Calculated properties

We ran PBE0-D3(BJ)//ωB97X-D3(BJ) on the gas-phase silylation Cu(iPr-amd) + SiHCl3 → Cu(SiCl3) + HiPr-amd (HiPr-amd: N,N'-diisopropylacetamidine, iPr-amd: N,N'-diisopropylacetamidinate) (remark: not checked against measurements; the saddle lies below the separated products) and found that its enthalpy of activation at 298 K (singlet pathway, from separated reactants) is -57.4 kJ mol⁻¹.